First-principles data

reaction Ti(N(CH3)2)Cl* → Ti(N(CH3)2)* + Cl* on Si-terminated C54-TiSi2(111) | rev-vdW-DF2 | Ti-Cl distance in the transition state (breaking bond): 3.00 Å | magnitude of the transition state's imaginary frequency (rigid slab): 64 cm-1 | net Bader charge on the adsorbate in the transition state: 0.28 e | zero-point correction to the forward barrier: -0.05 eV